We ran r2SCAN meta-GGA on an O atom (bonded to 1 In, 1 Ga and 2 Zn; 3.30 Å from the defect) at interstitial H (charge -1; as H on metal; nearest metals Ga at 1.7 Å, Zn at 1.7 Å, Zn at 3.4 Å, In at 3.6 Å and Zn at 3.6 Å) in low-density amorphous structure of InGaZnO₄ at 4.75 grams per cubic centimetre (remark: such values missed their lab check; a learned potential made the glass; usually not the lowest form at this charge; the sign means little, as η is near 1) and found that its ¹⁷O NMR quadrupolar coupling parameter C_Q is -3.13 MHz and its asymmetry ηQ of the quadrupole coupling tensor is 0.99.